Cs2SrCd2S4 in C2/m; r2SCAN+rVV10 shifted to the HSE06 gap; onset of direct absorption at 1 per μm 3.05 eV; theoretical onset above band gap 0.09 eV; onset of direct absorption at 10 per μm 4.23 eV; direct absorption at 589 nm 0.00 per μm; efficiency of an ideal solar cell 0.5 μm thick by direct absorption 3.9 %
Rb<sub>4</sub>K<sub>2</sub>Fe<sub>2</sub>O<sub>5</sub> in C2/m; r2SCAN+U shifted to the HSE06 gap; onset of direct absorption at 1 per μm 3.06 eV; theoretical onset above band gap 0.40 eV; onset of direct absorption at 10 per μm 3.83 eV; direct absorption at 589 nm 0.00 per μm; efficiency of an ideal solar cell 0.5 μm thick by direct absorption 4.3 %
C<sub>6</sub>H<sub>13</sub>FO<sub>5</sub> in P2<sub>1</sub>; r2SCAN+rVV10 shifted to the HSE06 gap; onset of direct absorption at 1 per μm 7.32 eV; theoretical onset above band gap 0.11 eV; onset of direct absorption at 10 per μm 8.47 eV; direct absorption at 589 nm 0.00 per μm; efficiency of an ideal solar cell 0.5 μm thick by direct absorption 0.0 %
GaSiO<sub>3</sub> in P-31m; r2SCAN shifted to the HSE06 gap; onset of direct absorption at 1 per μm 5.48 eV; theoretical onset above band gap 0.03 eV; onset of direct absorption at 10 per μm 6.38 eV; direct absorption at 589 nm 0.00 per μm; efficiency of an ideal solar cell 0.5 μm thick by direct absorption 0.0 %
BaLaInO<sub>4</sub> in Pca2<sub>1</sub>; r2SCAN shifted to the HSE06 gap; onset of direct absorption at 1 per μm 4.63 eV; theoretical onset above band gap 0.46 eV; onset of direct absorption at 10 per μm 5.30 eV; direct absorption at 589 nm 0.00 per μm; efficiency of an ideal solar cell 0.5 μm thick by direct absorption 0.0 %
Li<sub>2</sub>Ba<sub>2</sub>UO<sub>6</sub> in R-3m; r2SCAN shifted to the HSE06 gap + spin-orbit coupling; onset of direct absorption at 1 per μm 4.21 eV; theoretical onset above band gap 0.37 eV; onset of direct absorption at 10 per μm 5.56 eV; direct absorption at 589 nm 0.00 per μm; efficiency of an ideal solar cell 0.5 μm thick by direct absorption 0.1 %
Zn<sub>2</sub>(BO<sub>3</sub>)Br in R-3c; r2SCAN shifted to the HSE06 gap; onset of direct absorption at 1 per μm 4.84 eV; theoretical onset above band gap 0.07 eV; onset of direct absorption at 10 per μm 5.83 eV; direct absorption at 589 nm 0.00 per μm; efficiency of an ideal solar cell 0.5 μm thick by direct absorption 0.0 %
P2O3F4 in Pcca; r2SCAN+rVV10 shifted to the HSE06 gap; onset of direct absorption at 1 per μm 7.93 eV; theoretical onset above band gap 0.12 eV; onset of direct absorption at 10 per μm 10.22 eV; direct absorption at 589 nm 0.00 per μm; efficiency of an ideal solar cell 0.5 μm thick by direct absorption 0.0 %
NaMgGaF<sub>6</sub> in P-31c; r2SCAN shifted to the HSE06 gap; onset of direct absorption at 1 per μm 8.94 eV; theoretical onset above band gap 0.10 eV; onset of direct absorption at 10 per μm 9.40 eV; direct absorption at 589 nm 0.00 per μm; efficiency of an ideal solar cell 0.5 μm thick by direct absorption 0.0 %
Cs<sub>3</sub>Pm<sub>2</sub>YS<sub>6</sub> in C2/m; r2SCAN+rVV10 shifted to the HSE06 gap (remark: 4f levels left out); onset of direct absorption at 1 per μm 3.49 eV; theoretical onset above band gap 0.48 eV; onset of direct absorption at 10 per μm 3.64 eV; direct absorption at 589 nm 0.00 per μm; efficiency of an ideal solar cell 0.5 μm thick by direct absorption 1.2 %
HgGaAlS<sub>4</sub> in I-4; r2SCAN shifted to the HSE06 gap; onset of direct absorption at 1 per μm 2.89 eV; theoretical onset above band gap 0.04 eV; onset of direct absorption at 10 per μm 3.69 eV; direct absorption at 589 nm 0.00 per μm; efficiency of an ideal solar cell 0.5 μm thick by direct absorption 5.8 %
LaBiAl<sub>2</sub>O<sub>6</sub> in Imm2; r2SCAN shifted to the HSE06 gap + spin-orbit coupling; onset of direct absorption at 1 per μm 4.49 eV; theoretical onset above band gap 0.28 eV; onset of direct absorption at 10 per μm 4.71 eV; direct absorption at 589 nm 0.00 per μm; efficiency of an ideal solar cell 0.5 μm thick by direct absorption 0.0 %